Q: What does DFT-r2SCAN give for an O atom (bonded to 2 In and 2 Zn; 2.90 Å from the defect) at an O vacancy holding two H (charge 0; as two H on metals; the missing O was bonded to 2 In and 2 Zn; nearest metals In at 2.0 Å, Zn at 2.1 Å, Zn at 2.2 Å, In at 2.9 Å and Ga at 3.1 Å) in amorphous In-Ga-Zn-O (In:Ga:Zn = 1:1:4) (remark: not checked against measurements; a learned potential made the glass; with the core hole its sign may differ)?
A: The initial-state O 1s binding-energy shift (relative to its element's mean in the defect-free film) is -0.52 eV and the initial-state O 1s binding-energy shift (relative to the same atom without the defect) is -0.18 eV.

Task: estimate the DFT-PBEsol result for the band of the Ru-C stretch of C bonded to Ni, O and Ru (mixed with the motion of the slab's own bonds; skeletal bend at Ni bonded to three C and three Ru; 2 modes per cell) at the reacting site after the step Ni(CO)4 → Ni(CO)3* + CO* on bare Ru(0001) surface (in-plane cell area of 1.0 nm²) (remark: not checked against measurements; the product may have lower forms).
Answer: infrared intensity (per cell, field normal to the surface) 0.7 km/mol

Task: estimate the DFT-r2SCAN result for an O atom (bonded to 3 In and 1 Zn; 2.94 Å from the defect) at interstitial H (charge -1; as H on metal; nearest metals In at 1.8 Å, Zn at 2.4 Å, Zn at 2.5 Å, In at 2.8 Å and Zn at 3.0 Å) in amorphous In-Ga-Zn-O (In:Ga:Zn = 2:1:3) (remark: not checked against measurements; a learned potential made the glass; usually not the lowest form at this charge; without the cell's charged background, about 0.2 eV higher per unit of positive charge; with the core hole its sign may differ).
Answer: initial-state O 1s binding-energy shift (relative to its element's mean in the defect-free film) 0.06 eV and initial-state O 1s binding-energy shift (relative to the same atom without the defect) 0.00 eV

Task: estimate the DFT-r2SCAN result for In on Al's site at the perfect basal screw dislocation in AlN (aluminium nitride) (space group No. 186) (Burgers vector 1/3⟨11-20⟩, line along ⟨11-20⟩, core structure: shuffle set, in the middle of a six-membered ring, one defect per 12.4 Å of line).
Answer: distance from In to its nearest atom (in the bulk, charge 0) 2.09 Å, Löwdin charge of In (in the bulk, charge 0) 0.98 e and relaxation volume (in the bulk, charge 0) 8.9 Å³

Q: What does rev-vdW-DF2//r²SCAN+rVV10 give for the reaction H(surface) + 1/2 F2(g) → F(surface) + 1/2 H2(g) on diamond(100)-(2×1), with one H on each dimer atom, after replacing 11.9 H per nm² by F (surface area of 1.01 nm² per cell) (remark: r2SCAN+rVV10 missed its lab check on metals)?
A: The mean reaction energy (from zero up to this coverage) is -1.82 eV.

Task: estimate the optB88-vdW on rev-vdW-DF2 geometries result for an ordered monolayer of the carboxylic acid C12H22O2 (R-COOH → RCOO* + ½ H2, R = undec-10-enyl) on pristine W(110) (4.04 × 10¹⁴ molecules/cm², 2 per cell) (remark: not checked against measurements; noisy by about 0.05 eV).
Answer: work function of the uncoated surface 5.07 eV

Task: estimate the ωB97M-V/C-PCM//B3LYP-D4 result for the aqueous cleavage of the Sn-O bond of Sn(OH)F2-OSn(OH)3 (a cluster model of SnO2) by HF (3 further explicit waters, etchant at 1 mol/L, an alternative to the lowest path found, a path on which the metal first binds the new group) (remark: this method missed its lab check; the metal has fewer neighbors than in many solids, so may react far more easily than its film; the metal may hold too few waters; ωB97M-V's barriers on metals are below measured ones; forms with a further bridge, which can be much lower, were left out).
Answer: Gibbs energy barrier at 25 °C (largest rise from the reactants or any minimum reached first) 68.3 kJ/mol

Task: estimate the transition-state theory on HSE06-D3(BJ)//r²SCAN+rVV10 with a CCSD(T) cluster correction result for the reaction O-ZnMe* + NH3 → O-Zn(NH2)* + CH4 (co-reactant's ligand exchange; following O-H* + ZnMe2 → O-ZnMe* + CH4; the grafted Zn is bonded to one O of the surface) on low-cristobalite SiO₂(101) carrying 4.9 single (Q³) SiOH groups per 100 Å² (in-plane supercell area of 1.63 nm²) (remark: r2SCAN+rVV10 missed its lab check on barriers).
Answer: log10 of the rate of crossing the barrier in s⁻¹ (from the gas at 1 Torr, per free site, 200 °C) 0.1, log10 of the rate of crossing the barrier in s⁻¹ (from the gas at 1 Torr, per free site, 300 °C) 0.4, log10 of the rate of crossing the barrier in s⁻¹ (from the gas at 1 Torr, per free site, 400 °C) 0.6, log10 of the rate constant of crossing the barrier in s⁻¹ (from the adsorbed state, 100 °C) -1.8, log10 of the rate constant of crossing the barrier in s⁻¹ (from the adsorbed state, 200 °C) 1.1 and log10 of the rate constant of crossing the barrier in s⁻¹ (from the adsorbed state, 300 °C) 3.0

Task: estimate the DD-PBE0 on HSE06 geometries result for the point defect Cr_B in c-boron nitride (charge -2, spin 5/2, about Td symmetry, nucleus: Cr with 4 N at 1.88 Å, part of the defect and with the most spin) (remark: transition-metal guests' couplings missed their lab check; the orbital term is left out, and may be large).
Answer: isotropic ⁵³Cr hyperfine coupling a 13.8 MHz and axial ⁵³Cr hyperfine coupling b (A∥ = a + 2b) 0.00 MHz

Task: estimate the LAK on r²SCAN geometries result for an O atom (bonded to 1 In and 2 Zn; to 1 In and 3 Zn without the defect; 3.42 Å from the defect) at an O vacancy with one H 2.4 Å away (charge -1; as H on metal; the missing O was bonded to 2 In, 1 Ga and 1 Zn; the metals nearest to the vacant site are In at 1.7 Å, Ga at 1.9 Å, Zn at 2.3 Å, In at 2.6 Å and Zn at 3.4 Å) in amorphous In-Ga-Zn-O (In:Ga:Zn = 1:3:6) (remark: such values missed their lab check; a learned potential made the glass; it may ionize in a larger cell; metals trap two of the electrons, and in HSE06 such forms are almost never as stable as charge +1).
Answer: quadrupole coupling C_Q of ¹⁷O 4.26 MHz

Q: What does optB88-vdW//rev-vdW-DF2 give for the Al(CH₃)F₂* fragmentation step giving AlF₂* + CH₃* on a RuAl(110) slab with an Al/Ru mixed termination (remark: the same calculation in rev-vdW-DF2 missed its lab check)?
A: The activation barrier from the adsorbed reactant is 0.02 eV and the energy of the transition state relative to the gas-phase reactant is -1.65 eV.

Task: estimate the rev-vdW-DF2 result for HCOOH on CH₂CHCHCH₂/Mo(110) at a precoverage of 1.8 CH₂CHCHCH₂/nm² (in-plane cell area 1.12 nm²) (remark: the layer has a lower arrangement that the search missed).
Answer: net Bader charge on the adsorbate -1.06 e, work function change on adsorption -0.23 eV and highest harmonic wavenumber of the adsorbate 3465 cm-1